Crystal  Case  Functional  Remark  Result
CH2C(O)CHC(CH2)O* dissociation to CH2C(O)CHC(CH)O* + H* on I/Rh(111) with 3.0 I atoms/nm²  in-plane cell area 1.01 nm²  harmonic transition-state theory on optB88-vdW//rev-vdW-DF2  the same calculation in rev-vdW-DF2 missed its lab check on clean surfaces' barriers  log10 of the rate constant of the forward reaction in s⁻¹ at 200 °C 3.1; log10 of the rate constant of the forward reaction in s⁻¹ at 300 °C 5.0; log10 of the rate constant of the forward reaction in s⁻¹ at 400 °C 6.3; log10 of the reverse rate constant in s⁻¹ at 300 °C, per site at unit coverages 7.2
*CNH2 → *CNH + *H over Ru(10-11)  -  harmonic transition-state theory on rev-vdW-DF2  this method missed its lab check on barriers  log10 of the rate constant of the forward reaction in s⁻¹ at 200 °C 3.0; log10 of the rate constant of the forward reaction in s⁻¹ at 300 °C 4.9; log10 of the rate constant of the forward reaction in s⁻¹ at 400 °C 6.2; log10 of the reverse rate constant in s⁻¹ at 300 °C, per site at unit coverages 1.9
Mo(110) surface reaction step MoBr4(s) + BH2(s) → MoBr3(s) + BH2Br(s), with (s) denoting an adsorbed surface species  -  harmonic transition-state theory on rev-vdW-DF2  this method missed its lab check on barriers; only an estimate, as no saddle converged; a reactant or product has no intact minimum; further bonds break past the saddle  log10 of the site-normalized forward rate constant in s⁻¹ at unit coverages, 200 °C 4.1; log10 of the site-normalized forward rate constant in s⁻¹ at unit coverages, 300 °C 5.4; log10 of the site-normalized forward rate constant in s⁻¹ at unit coverages, 400 °C 6.3
transfer of the cyclo[C(CHCH3)CHCHCHCH] ligand from Ir(cyclo[C(CHCH3)CHCHCHCH])(chd)* to the Ir(211) surface, leaving Ir(chd)*  chd: 1,3-cyclohexadiene  harmonic transition-state theory on optB88-vdW//rev-vdW-DF2  the same calculation in rev-vdW-DF2 missed its lab check on barriers; an earlier saddle may be higher; no saddle, and the path may rise further  log10 of the rate constant of the forward reaction in s⁻¹ at 200 °C 10.2; log10 of the rate constant of the forward reaction in s⁻¹ at 300 °C 10.6; log10 of the rate constant of the forward reaction in s⁻¹ at 400 °C 10.9; log10 of the reverse rate constant in s⁻¹ at 300 °C, per site at unit coverages 5.3